CeAg3Te3 (R-3)
functional: r²SCAN+rVV10
shortest Ag–Te distance: 2.79 Å
shortest Ce–Te distance: 3.18 Å

Ba2RhTeO6 (R-3m)
functional: r2SCAN meta-GGA
shortest Te–O distance: 1.95 Å
shortest Rh–O distance: 2.04 Å
shortest Ba–O distance: 2.92 Å

BaSb2O4 (C2/m)
functional: r²SCAN+rVV10
DOS effective mass m*_DOS (holes): 5.6 m0
effective density of states in the valence band at 300 K: 3.3e+20 cm^-3
energy separation between the two highest valence bands: 0.06 eV

Co7Zn (Fm-3m)
functional: r2SCAN meta-GGA
wavelength of the reflectance dip: 430 nm
reflectance at the dip: 49 %

Er2Zn(SO4)2(TeO3)2 (P-1)
functional: r2SCAN meta-GGA
remark: 4f levels left out
energy above the convex hull: 0.0 meV per atom
density: 5.59 g/cm3
SOC-corrected formation energy: -2.083 eV/atom

CoSCl (C2/m)
functional: r²SCAN+rVV10
S NQCC (absolute value): 9.17 MHz
highest nuclear quadrupole resonance frequency of sulfur: 4.85 MHz
chlorine electric field gradient (Vzz): 4.78 ×10²¹ V/m²
Cl quadrupolar asymmetry parameter ηQ: 0.09
Cl NQCC (absolute value): 9.45 MHz
highest nuclear quadrupole resonance frequency of chlorine: 4.73 MHz

Y6SbTe3Se2 (No. 12)
functional: r²SCAN+rVV10
ωp: 3.30 eV
Fermi velocity vF (rms): 5.04 ×10⁵ m/s
ρ0λ product: 24.6 ×10⁻¹⁶ Ω m²
min. plasma freq.: 2.54 eV
maximum plasma energy ħω_p: 3.68 eV
ρλ product along the best axis: 20.7 ×10⁻¹⁶ Ω m²

ScZrCoCu (F-43m)
functional: r2SCAN meta-GGA
average Bader volume of Sc: 10.9 Å³
average Bader volume of Zr: 15.4 Å³
average Bader volume of Co: 20.6 Å³
average Bader volume of Cu: 19.3 Å³

rubidium thallium chloride Rb4TlCl5 (No. 87)
functional: r²SCAN+rVV10
bulk modulus B: 20 GPa

Nb6VMo5 (Immm)
functional: r2SCAN meta-GGA
ωp: 4.96 eV
Fermi velocity vF (rms): 4.97 ×10⁵ m/s
ρ0λ product: 10.8 ×10⁻¹⁶ Ω m²
min. plasma freq.: 4.60 eV
maximum plasma energy ħω_p: 5.35 eV
ρλ product along the best axis: 9.40 ×10⁻¹⁶ Ω m²

intermetallic Sr3In4Pb (No. 63)
functional: r2SCAN meta-GGA
absorptive part of the interband relative permittivity at 0.5 eV: 28
absorptive part of the interband relative permittivity at 0.75 eV: 23
absorptive part of the interband relative permittivity at 1 eV: 19
absorptive part of the interband relative permittivity at 1.25 eV: 24
absorptive part of the interband relative permittivity at 1.5 eV: 28
absorptive part of the interband relative permittivity at 2 eV: 28

KNi(CO3)2 (No. 148)
functional: r²SCAN+U
mean Bader charge on potassium atoms: 0.89 e
mean Bader charge on nickel atoms: 1.49 e
mean Bader charge on carbon atoms: 2.40 e
mean Bader charge on oxygen atoms: -1.20 e